Simulation summary

crystal; symmetry; system; theory; result
MgPt5Ag2; I4/mmm; (100) slab, 3.9 Å film; r²SCAN; electronic density of states near the Fermi level (within about 0.2 eV) 1.020 states/eV per atom
Na2TcI6; R-3; sheet, 2 layers; HSE; computed VBM–CBM gap 0.0 eV